Calculated properties

Task: estimate the HSE06 result for As-doped wurtzite GaN (4.17% anion substitution) (stress-free, Ga48N46As2 cell) (remark: the same calculation in r2SCAN+rVV10 missed its lab check).
Answer: in-plane optical dielectric constant (perpendicular to c) 5.36 and extraordinary component of the high-frequency dielectric tensor, E ∥ c 5.60

Q: What does r2SCAN+rVV10 give for wurtzite-structure AlN containing 8.33 at.% indium and 8.33 at.% gadolinium relative to total cations (stress-free, one quasi-random Al40In4Gd4N48 cell) (remark: this method missed its lab check)?
A: The in-plane optical dielectric constant (perpendicular to c) is 4.74 and the extraordinary component of the high-frequency dielectric tensor, E ∥ c is 4.88.